Calculated properties

- orthorhombic Sc2Pd8Zn2InGa3 in Immm: optB88-vdW (remark: doubtful: it includes the strain energy of another functional's geometry) E_mix (ref. ScPd4ZnGa2 and ScPd4ZnIn2, both Immm) 5.024 meV per atom